First-principles data

SevenNet-0+D3(BJ) (machine-learned potential) gives KSnFI2 (P21/m) (remark: doubtful: it relaxed to a cell whose proportions differ from the given one's by over 8%) a formation energy of -1.68 eV/atom.
HSE06 hybrid DFT predicts that Cs2Ti2TeSe3 (P1) has a formation energy of -1.36 eV/atom.
PET-OMat-S (machine-learned potential) predicts that rhombohedral Ni3Ba (No. 166) has a formation energy of 0.00 eV/atom.
HSE06 hybrid DFT gives orthorhombic CoMo5Ta6 (No. 71) (remark: doubtful: it includes the strain energy of another functional's geometry) a formation energy of -0.17 eV/atom.
r2SCAN meta-GGA predicts that Hf4Zr4Ir4Co3Ni (P-43m) (remark: not the ground state) has a formation energy of -0.69 eV/atom.
r2SCAN+rVV10 gives a sheet of Sb2CrS6 (C2/m) (1 layer) a formation energy of -0.43 eV/atom.
DFT (PBEsol) predicts that orthorhombic SnPt4 (No. 74) has a formation energy of -0.23 eV/atom.
DFT (PBEsol) gives trigonal W2Ta5CN6 (No. 156) a formation energy of -0.89 eV/atom.
HSE06 hybrid DFT gives monoclinic SnCo2Ge (No. 14) (remark: doubtful: it includes the strain energy of another functional's geometry) a formation energy of 0.16 eV/atom.
r2SCAN meta-GGA predicts that triclinic VSe2N3Cl2 (No. 2) (remark: doubtful: it includes the strain energy of another functional's geometry) has a formation energy of -0.20 eV/atom.
PET-OMat-S (machine-learned potential) gives tetragonal VTi2C3 (No. 139) a formation energy of -0.74 eV/atom.
MS1 gives monoclinic AgSbSe3 (No. 12) (remark: doubtful: it includes the strain energy of another functional's geometry) a formation energy of -0.09 eV/atom.
HSE06 hybrid DFT predicts that trigonal Pt2Sc3 (No. 164) (remark: doubtful: it includes the strain energy of another functional's geometry) has a formation energy of -1.23 eV/atom.
revTPSS predicts that monoclinic scandium(III) telluride (Sc2Te3) (No. 11) (remark: doubtful: it includes the strain energy of another functional's geometry) has a formation energy of -1.28 eV/atom.
SCAN+rVV10 gives ZrV2O7 (Pa-3) (remark: doubtful: it includes the strain energy of another functional's geometry) a formation energy of -2.96 eV/atom.
DFT (PBEsol) predicts that tetragonal AlGaIn2Te4 (No. 121) has a formation energy of -0.31 eV/atom.
r2SCAN meta-GGA gives Li5CaZn5Sn (Cm) a formation energy of -0.16 eV/atom.
r2SCAN meta-GGA gives rhombohedral Ga3Ni4Mg (No. 166) a formation energy of -0.35 eV/atom.
r2SCAN+rVV10+SOC gives trigonal AgAu (No. 164) (remark: doubtful: it includes the strain energy of another functional's geometry) a formation energy of -0.03 eV/atom. When Ag0.5Au0.5 (alloy, Fm-3m) is measured, the formation enthalpy is -0.95 kcal/mol (solid solution).
DFT (PBEsol) predicts that cubic MnNaKH6 (No. 216) has a formation energy of -0.07 eV/atom.
rVV10 predicts that monoclinic MoBrCl3 (No. 12) has a formation energy of -1.03 eV/atom.
TM gives tetragonal InBa4O (No. 88) (remark: doubtful: it includes the strain energy of another functional's geometry) a formation energy of -0.96 eV/atom.
WC predicts that orthorhombic AlAgSeS (No. 24) (remark: doubtful: it includes the strain energy of another functional's geometry) has a formation energy of -0.68 eV/atom.
PET-MAD-S 1.6 (machine-learned potential) predicts that rhombohedral TiSn3Te8 (No. 166) (remark: doubtful: it includes the strain energy of another functional's geometry) has a formation energy of -0.30 eV/atom.
r2SCAN meta-GGA predicts that B2Al8P2SbAs7 (Pm) has a formation energy of -0.34 eV/atom.
DFT-LDA gives tetragonal AlGaAg2O4 (No. 82) a formation energy of -1.82 eV/atom.
DFT (PBEsol) predicts that orthorhombic Hf2ScLu5N8 (No. 71) has a formation energy of -2.02 eV/atom.
MACE-MPA-0 (machine-learned potential) gives PdGeBi (C2/m) a formation energy of -0.22 eV/atom.
PET-OMat-S (machine-learned potential) predicts that Hf2AlN MAX phase (P63/mmc) has a formation energy of -1.11 eV/atom.
DFT-LDA predicts that tetragonal SnPb2SrO (No. 123) has a formation energy of -1.03 eV/atom.
r2SCAN+rVV10 predicts that hexagonal PbGe5Se6 (No. 189) has a formation energy of -0.09 eV/atom.
r2SCAN meta-GGA gives monoclinic Zr5S2 (No. 15) a formation energy of -1.04 eV/atom.